Simulation summary

According to r²SCAN, the (100) surface of TlHf2S4 (P2/c) (another cut) has a surface energy per unit area of 0.20 J m⁻². At the r2SCAN+rVV10 level, a (1 1 1) slab of cubic La$_{27}$CsAs$_{26}$ (Pm-3m) (remark: perhaps lowered by a distortion) shows a surface energy per unit area of 0.81 J m⁻².